When RbPd2H (space group Fd-3m) is calculated with r2SCAN meta-GGA, the electron density of states mass is 2.6 m_e, the effective density of conduction states at 300 K is 1e+20 per cm³, the distance to the next conduction band is 1.59 eV, the hole mass is 0.93 m_e, the hole density of states mass is 7.3 m_e and the effective density of valence states at 300 K is 4.9e+20 per cm³.
When Na5InO4 (space group Pbca) is calculated with r²SCAN shifted to the HSE06 gap, the refractive index at 589 nm (along a) is 1.76, the refractive index at 589 nm (along b) is 1.74 and the refractive index at 589 nm (along c) is 1.75.
When RbOH·H2O (space group P21/c) is calculated with r2SCAN meta-GGA, the volume is 11.5 Å³ per atom.
We ran r2SCAN meta-GGA on TlBi3O4Br2 (space group Amm2) and found that its mean Bader basin volume (Tl) is 26.9 Å³, its mean Bader basin volume (Bi) is 21.0 Å³, its mean Bader basin volume (O) is 13.7 Å³ and its mean Bader basin volume (Br) is 34.3 Å³.
When La3Pt8Zn (space group R3m) is calculated with r2SCAN meta-GGA, the absorption of a small sphere in water (400 to 700 nm) is 13 μm²/μm³ and the absorption of a small sphere in water (700 to 1350 nm) is 4.9 μm²/μm³.
When La8CoRhPd2 (space group P2/m) is calculated with r2SCAN meta-GGA, the resistivity times mean free path along worst axis is 34.6 ×10⁻¹⁶ Ω m².
When CsCuAl2Br8 (space group P-3) is calculated with r²SCAN+rVV10 shifted to the HSE06 gap, the refractive index at 589 nm (across c) is 1.85 and the refractive index at 589 nm (along c) is 1.84.
When SrSeO3 (strontium selenite) (space group P1) is calculated with r2SCAN meta-GGA, the energy of formation is -2.02 eV per atom. Experimentally, SrSeO3 (phase not stated) has a formation enthalpy of -250.4 kcal/mol (298 K).
We ran r2SCAN meta-GGA on GaAl4 (space group I4/mmm) and found that its volume is 16.1 Å³ per atom.
When β′-MoO3 (space group P21/c) is calculated with r²SCAN shifted to the HSE06 gap, the refractive index at long wavelengths is 2.37, the electronic permittivity is 5.64, the refractive index at 589 nm is 2.51, the birefringence at long wavelengths is 0.172, the birefringence at 589 nm is 0.247 and the Abbe number is 13. In the lab, MoO3 (Pnma) shows a refractive index of 2.3 and an electronic permittivity of 5.7.
When Co6AlSi (space group P4/mmm) is calculated with r2SCAN meta-GGA, the interband ε2 (3 eV) is 11 and the interband ε2 (5 eV) is 7.0.
When MgPdCm2O6 (space group P21/c) is calculated with r2SCAN meta-GGA, the energy of formation is -2.58 eV per atom.
When Ca2BiHfO6 (space group R3) is calculated with HSE06 hybrid DFT, the sizes of the largest moments within atomic spheres (O) is 0.16 μB and the sizes of the largest moments within atomic spheres (Bi) is 0.12 μB.
When Ba2NiZn4 (space group I4/mmm) is calculated with r2SCAN meta-GGA, the field gradient Vzz (Ba) is -4.80 ×10²¹ V/m², the field gradient's asymmetry (Ba) is 0.00, the quadrupole coupling size (Ba) is 27.4 MHz, the highest NQR line (Ba) is 13.7 MHz, the field gradient Vzz (Ni) is 1.93 ×10²¹ V/m² and the field gradient's asymmetry (Ni) is 0.00.
When Li4Ca3Mn2N6 (space group C2/m) is calculated with r2SCAN meta-GGA, the Neel temperature is 74 K, the mean field temperature is 411 K and the Curie Weiss temperature is 259 K.
We ran r2SCAN meta-GGA on WRh5Pt2 (space group I4/mmm) and found that its states at the Fermi level is 0.63 per eV per atom.
We ran HSE06 hybrid DFT on LaCuMgFeO6 (space group Pc) and found that its calculated least direct gap is 1.09 eV.
We ran r²SCAN+U on CaCu(SeO3)2 (calcium copper selenite) (space group C2/c) and found that its electrons per atom (filled shells, Cu 3d) is 9.2, its band centre from the valence band top (filled shells, Cu 3d) is -3.47 eV, its electrons per atom (filled shells, Se 4p) is 2.1, its band centre from the valence band top (filled shells, Se 4p) is -4.83 eV, its electrons per atom (filled shells, O 2p) is 5.0 and its band centre from the valence band top (filled shells, O 2p) is -2.67 eV.
We ran r2SCAN meta-GGA on Ag5HgSbO6 (space group P-31c) and found that its absorption of a small sphere in water (400 to 700 nm) is 6.7 μm²/μm³ and its absorption of a small sphere in water (700 to 1350 nm) is 1.7 μm²/μm³.
When K2Bi2PaS6 (space group C2/m) is calculated with HSE06 hybrid DFT, the calculated least direct gap is 2.12 eV.
We ran r²SCAN+rVV10 on YZrTe3 (space group P21/m) and found that its states at Fermi level with spin-orbit coupling is 0.13 per eV per atom.
We ran r2SCAN meta-GGA on K2GaF5 (space group C2/m) and found that its electron mass (along b) is 0.54 m_e, its electron mass (at 20° from a) is 0.62 m_e and its electron mass (at 20° from the normal to the ab plane) is 0.65 m_e.
When Sr2Pt2Ga (space group Immm) is calculated with r2SCAN meta-GGA, the unscreened plasma energy of free electrons is 3.99 eV, the least unscreened plasma energy over polarisations is 2.04 eV, the lowest plasmon is 10.67 eV, the plasmonic quality −ε1/ε2 at 633 nm is 0.33, the sunlight absorbed by an opaque piece is 44 % and the daylight through a 10 nm film is 43 %.
When Ba4CuAu3 (space group Pmm2) is calculated with r2SCAN meta-GGA, the energy of formation is -0.58 eV per atom.
When SrYbI2F2 (space group P4mm) is calculated with r²SCAN+rVV10, the mean electron mass is 0.39 electron masses.
When MgZrRhPd (space group F-43m) is calculated with r2SCAN meta-GGA, the reflectance (450 nm) is 45 %, the reflectance (550 nm) is 41 %, the reflectance (633 nm) is 40 % and the reflectance (650 nm) is 40 %.
We ran r2SCAN meta-GGA on Rb3CaPb2F9 (space group P-3m1) and found that its mean Bader charge (Rb) is 0.92 e, its mean Bader charge (Ca) is 1.66 e, its mean Bader charge (Pb) is 1.58 e and its mean Bader charge (F) is -0.84 e.
When MgIn5Sn4 (space group P4/mmm) is calculated with r2SCAN meta-GGA (remark: elastically unstable), the elastic constant (C11) is 45.4 GPa, the elastic constant (C12) is 41.1 GPa, the elastic constant (C13) is 41.1 GPa, the elastic constant (C33) is 73.1 GPa, the elastic constant (C44) is -0.5 GPa and the elastic constant (C66) is 24.9 GPa.
We ran r2SCAN meta-GGA on W3Ni2N (space group P4132) and found that its field gradient Vzz (N) is 0.73 ×10²¹ V/m², its field gradient's asymmetry (N) is 0.00, its quadrupole coupling size (N) is 0.359 MHz and its highest NQR line (N) is 0.269 MHz.
When Mg4Rh7As6 (space group Im-3m) is calculated with r2SCAN meta-GGA, the electrons per atom (filled shells, Rh 4d) is 8.4, the band centre from the Fermi level (filled shells, Rh 4d) is -3.02 eV, the electrons per atom (filled shells, As 4s) is 1.6, the band centre from the Fermi level (filled shells, As 4s) is -12.21 eV, the electrons per atom (filled shells, As 4p) is 3.7 and the band centre from the Fermi level (filled shells, As 4p) is -4.64 eV.
We ran r2SCAN meta-GGA on Sc4BiP2 (space group Cmcm) and found that its states at Fermi level with spin-orbit coupling is 0.59 per eV per atom.
We ran r2SCAN meta-GGA on Hf2FeGa (space group P4/mmm) and found that its interband ε2 (3 eV) is 20 and its interband ε2 (5 eV) is 10.